DFT results

LAK on r²SCAN geometries gives an O atom (bonded to 2 In and 1 Ga; 3.70 Å from the defect) at an O vacancy holding one H (charge +1; as H on metal; the missing O was bonded to 1 In, 1 Ga and 1 Zn; nearest metals Ga at 1.7 Å, In at 2.3 Å, Zn at 2.4 Å, In at 3.3 Å and Zn at 3.3 Å) in amorphous In-Ga-Zn oxide (In:Ga:Zn = 2:1:2) (remark: such values missed their lab check; a learned potential made the glass) a ¹⁷O quadrupolar coupling constant C_Q of 4.73 MHz.
LAK on r²SCAN geometries predicts that a Zn atom (bonded to 4 O; 3.25 Å from the defect) at interstitial H (charge +1; as a hydroxyl; nearest metals Zn at 2.4 Å, In at 2.5 Å, Zn at 2.5 Å, In at 2.6 Å and Zn at 2.7 Å) in amorphous In-Ga-Zn oxide (In:Ga:Zn = 1:1:4) (remark: such values missed their lab check; a learned potential made the glass; includes a lasting rearrangement of the glass) has a zinc-67 quadrupolar coupling C_Q of 37.3 MHz.
r²SCAN+rVV10 gives a wurtzite AlN(0001) capacitor with Ru(0001) electrodes under short-circuit boundary conditions (8 cation planes thick, hcp Ru strained to fit the film, abrupt single-domain model, with 1/3 N removed for each outermost cation at its top interface, polarized away from the top interface, at the interface that the polarization points away from) (remark: not checked against measurements) a distance along the interface normal from the film's last cations to the 1st electrode layer of 2.26 Å, a buckling Δz of the first electrode plane of 0.42 Å, a total Bader charge in the interface-side half of the electrode slab of -3.83 e/nm², an average net charge on the film's outermost nitrogen atoms from Bader analysis of -2.02 e and a z(outermost N) − z(outermost cations) in the film (z pointing outward) of 0.52 Å.
optB88-vdW//rev-vdW-DF2 predicts that the reaction SiClCH3* → SiCH3* + Cl* on Si/Ti-terminated Ti5Si3(0001) (remark: not checked against measurements; the program warned about an electronic state) has an energy of reaction with all species adsorbed separately of -1.06 eV.
r²SCAN molecular dynamics gives the recoil ejection of Hf from the surface of hydroxylated monoclinic HfO$_2$($\bar{1}$11) surface (terminal OH 2.3 nm⁻², bridging OH 2.3 nm⁻²) after OH-to-Cl substitution of 0.8 nm⁻² (kick along the outward normal to the Hf atom, which has 6 Hf-O and 1 Hf-Cl bonds to the surface and lies 1.91 Å below the highest atom, 1.31 nm² cell at 0 K, one trajectory after a recoil of 23.75 eV, the departing fragment being the kicked atoms with any ligands that hung on them, less any that have broken away) a rise of the departing fragment at 126.85 fs of 3.50 Å, a rise of the departing fragment at 176.4 fs of 4.02 Å and a rise of the departing fragment at 207.65 fs of 4.51 Å.
HSE06-D3(BJ)//r²SCAN+rVV10 with a ωB97M-V cluster correction gives the etch step (*Si)2(*SiCl)Si• + PF5(g) → (*Si)2(*SiCl)SiF + PF4(g) (the dangling bond taking F from PF5) on chlorine-passivated Si(100)-2×1 surface with one chlorine atom on each dimer atom (simulation cell of 1.18 nm²) (remark: r2SCAN+rVV10 missed its lab check on barriers; semilocal DFT tends to lower or remove radicals' barriers) a ΔE‡ relative to the adsorbed reactants of 1.23 eV, a ΔE$_{TS}$ vs. isolated reactants of 1.00 eV, a reverse barrier height measured from the adsorbed product state of 1.41 eV and an overall reaction barrier, taken as the greatest climb from any state to a later one on the energy profile including desorption of 1.23 eV.
DFT-r2SCAN predicts that interstitial H near the interface of amorphous SiO2 on β-Ga2O3(-201) (5.2 Å into the β-Ga2O3 from interface 1, bonded to 1 O at charge +1, bonded to 1 Ga at charge -1) (remark: one site in one model; the H stays a proton, with its electrons on the stack's own atoms; its depth differs with its charge; the same calculation in HSE06 missed its lab check) has an effective correlation energy U_eff at charge state 0 of -1.66 eV.
dielectric-dependent range-separated hybrid r²SCAN gives S on Se's site beside a vacancy of Se across the layer in free-standing monolayer 2H-WSe2 a lowest-energy charge state for a mid-gap Fermi level of 0.00 e, a most positive stable charge state of 0.00 e and a lower limit of the stable charge-state range of -1 e.